crystal & space group & case & method & remark & result \\
\hline
a-InGaZnO4 (cooling rate 3 K/ps) & - & H atom (of a hydroxyl; nearest O at 0.972 and 2.17 Å; its O has Zn at 2.04 Å (which has 5 O), Ga at 2.06 Å (5 O), Zn at 2.15 Å (6 O)) at interstitial H (charge -1; as a hydroxyl; nearest metals Zn at 2.5 Å, Zn at 2.6 Å, Ga at 2.7 Å, Zn at 2.8 Å and Ga at 3.2 Å) & r2SCAN & such values missed their lab check, which had only other elements; a learned potential made the glass; metals trap two of the electrons, and in HSE06 such forms are almost never as stable as charge +1; includes a lasting rearrangement of the glass & ²H quadrupole coupling constant C_Q 0.275 MHz; asymmetry parameter η of the electric field gradient tensor 0.05 \\
bixbyite In2O3 & Ia-3 & interstitial F next to interstitial H, charge +1, spin 1/2, about C1 symmetry, nucleus: In with 6 O at 2.08 to 2.27 Å, 2.27 Å from the atom with the most spin & PBEsol on HSE06 geometries & the defect's images may have set the spin's place & CQ(¹¹⁵In) 230 MHz; spin density integrated over the atom's Voronoi cell -0.004 electrons \\
gas-phase dissociative ionization e⁻ + Sn(OMe) → Sn + OCH3⁺ (rearranged) + 2 e⁻ & - & - & r2SCAN-D4//ωB97X-D3(BJ) & not checked against measurements; an atom's spin-orbit lowering may be too small & thermochemical threshold at 0 K 10.49 eV \\
reaction Ru(Me-amd)2(CO)2(g) + 2 H2(g) → Ru(s) + 2 CH3CHNCH3(g) + C2H2(g) + 2 CO(g) + 2 NH3(g) & - & Me-amd: N,N'-dimethylacetamidinate & r2SCAN+rVV10//rev-vdW-DF2 & this method missed its lab check, putting depositions too far uphill & electronic energy change of the reaction, ΔE 3.94 eV; free energy change of the reaction at 200 °C, 1 bar of each gas 0.85 eV; free energy change of the reaction at 300 °C, 1 bar of each gas 0.21 eV; free energy change of the reaction at 400 °C, 1 bar of each gas -0.41 eV \\
interstitial C at the asymmetric 33.6° grain boundary (-2 -13 5)/(-3 -3 2) (Σ33) in bcc Mo & - & site ranked 24 of 76 from the most stable by a learned potential, 0.72 solute atoms per nm² & r2SCAN & not checked against measurements & solute energy relative to that at its most favourable site in bulk Mo (negative values indicate a segregation tendency) -1.45 eV \\
Ge(OH)2F-SiH3 + H2O2 reaction in water (Ge–Si bond oxidation, cluster model of SiGe) & - & stepwise oxidative pathway, 1 M etchant, 3 added explicit waters & PBE0-D3(BJ)/SMD//B3LYP-D4 & this method missed its lab check & G(reactant complex) − G(separated reactants) at 25 °C 16.8 kJ mol⁻¹; Gibbs free energy change from the isolated reactants to the first intermediate, in which the bond remains intact, at 25 °C 32.4 kJ mol⁻¹; ΔG(TS2, Ge–Si cleavage + H transfer) vs. separated reactants at 25 °C 40.3 kJ mol⁻¹; relative Gibbs free energy of intermediate 2 at 25 °C (bond broken and not replaced, separated reactants = 0) -13.3 kJ mol⁻¹; Gibbs energy of the third intermediate relative to the separated reactants (with the bond broken and nothing in its place, 25 °C) -25.2 kJ/mol; Gibbs energy of the fourth transition state relative to the separated reactants (Ge-O forms, O-O breaks and 3 H transfers, 25 °C) 47.7 kJ/mol \\
interstitial F at the Si-terminated CoSi2(111)/Si-terminated 3C-SiC(111) coincidence interface & - & 1 solute per 1.10 nm², 9:13 surface unit cell match, twist angle 13.9°, SiC strain 1.5% and 1.5% & PBEsol & the same calculation in r2SCAN missed its lab check; an idealized interface, with no sites tried inside the SiC & solute-induced change in the work of separation per solute atom in the Rice-Wang model, solute on the CoSi2 side after fracture (negative = embrittling) -1.50 eV \\
amorphous In-Ga-Zn-O (In:Ga:Zn = 1:3:6) & - & O atom (bonded to 1 Ga and 3 Zn; 2.88 Å from the defect) at interstitial H (charge -1; as a hydroxyl; nearest metals Zn at 2.3 Å, Zn at 2.4 Å, Ga at 2.4 Å, Zn at 2.7 Å and Zn at 2.9 Å) & LAK on r2SCAN geometries & such values missed their lab check; a learned potential made the glass; metals trap two of the electrons, and in HSE06 such forms are almost never as stable as charge +1 & ¹⁷O C_Q 2.76 MHz \\
bare W(110) versus amorphous Si3N4 with 4.3 NH2 and 4.3 NH per nm² & - & initial uptake of methoxo(methyl)bis(methylcyclopentadienyl)hafnium after the inhibitor acetic acid (100 Pa; a layer with a one-molecule gap in each cell wherever it stays), precursor partial pressure 10 Pa & transition-state theory on r2SCAN+rVV10 (no better than guessing on published processes) & this method missed its lab check on sticking probabilities; first steps on ideal surfaces, not a film's selectivity; one patch of a glass that a learned potential made; the slab has a lower form; this approach missed its lab check on selectivity; uptake on Si3N4 may be too low; uptake on W(110) is rough & log10 of the uptake rate ratio of W(110) to Si3N4 at 150 °C -7.2; log10 of the uptake rate ratio of W(110) to Si3N4 at 250 °C -5.8; log10 of the uptake rate ratio of W(110) to Si3N4 at 350 °C -4.8 \\
mono-F-terminated Si(100)-(2×1) (one F bonded to each dimer atom) & - & etch step (*Ge)SiF3 → *GeF + SiF2(g) (SiF2 leaving; once the site has reacted with 2 F2; Ge in place of two of the site's Si neighbours), lateral cell area of 1.18 nm² & HSE06-D3(BJ)//r2SCAN+rVV10 with a CCSD(T) cluster correction & r2SCAN+rVV10 missed its lab check on barriers; other bonds change too; the products lie above the transition state; the saddle covers only part of the step & highest overall barrier between any state and a later state, with the desorption step counted 3.34 eV \\
H2SO4-assisted Si-O hydrolysis step in aqueous etching of SiO2 (modeled by the Si(OSiH3)2F-OSiH3 cluster) & - & reactants plus 3 explicit H2O, preformed etchant complex conc. 1 M, associative mechanism & ωB97M-V/SMD//B3LYP-D4 & this method missed its lab check & G(reactant complex) − G(separated reactants) at 25 °C 31.3 kJ mol⁻¹; ΔG of TS1 for Si-O bond formation at 25 °C with respect to the separate reactants 63.2 kJ mol⁻¹; G(first intermediate, adduct) − G(separated reactants) at 25 °C 57.9 kJ mol⁻¹; G_rel of the 2nd TS (2 H transfers, T = 25 °C, zero at isolated reactants) 75.2 kJ mol⁻¹; relative Gibbs energy of the adduct INT2 (25 °C, separated reactants as zero) 65.5 kJ mol⁻¹; ΔG‡ for Si-O bond cleavage via TS3 measured from the separated reactants at 25 °C 67.6 kJ mol⁻¹ \\
bare Ru(0001) versus amorphous Si3N4 with 4.3 NH2 and 4.3 NH per nm² & - & initial uptake of tricarbonyl(2,3-dimethylbutadiene)ruthenium after the inhibitor 3-hexyne (100 Pa; a full layer wherever it stays), precursor at 10 Pa & transition-state theory on optB88-vdW//r2SCAN+rVV10 (no better than guessing on published processes) & r2SCAN+rVV10 missed its lab check on sticking probabilities; first steps on ideal surfaces, not a film's selectivity; one patch of a glass that a learned potential made; the slab has a lower form; this approach missed its lab check on selectivity; uptake on Ru(0001) is rough & log10 of the uptake rate ratio of Ru(0001) to Si3N4 at 150 °C -8.4; log10 of the uptake rate ratio of Ru(0001) to Si3N4 at 250 °C -7.3; log10 of the uptake rate ratio of Ru(0001) to Si3N4 at 350 °C -6.5 \\